Compound; Space group; Functional; Remark; Formation enthalpy [eV per atom]
SrIrGaO6 (strontium iridium gallium oxide); P312; SevenNet-0 (machine-learned potential); -; -1.5
intermetallic ScVFe2; P4/mmm; DFT-LDA; doubtful: it includes the strain energy of another functional's geometry; -0.2